MgZn3O4 (Amm2), Cu substituting for Zn (site 1 of 2), 1 in 12
functional: AM05
net spin moment of the cell: 1 μB
largest spin moment on one atom: 0.542 μB

NASICON-type PbTi4P6O24, neutral missing titanium atom (site 2 of 2), periodic cell with 35 atoms
functional: PBEsol
net spin moment of the cell: 3.999 μB
largest spin moment on one atom: 0.476 μB

rhombohedral ordered GaP0.25As0.75 (R3m, no. 160), tin dopant on an arsenic site (site 1 of 3), 1 out of 12
functional: PBEsol
remark: doubtful: the moment doesn't fit the electron count, so bands are partly filled on this k-mesh
net spin moment of the cell: 0.559 μB
largest spin moment on one atom: 0.114 μB

orthorhombic LaGaO3 (lanthanum gallate) (Imma, no. 74), neutral missing lanthanum atom, periodic cell with 30 atoms
functional: r2SCAN
net spin moment of the cell: 3 μB
largest spin moment on one atom: 0.608 μB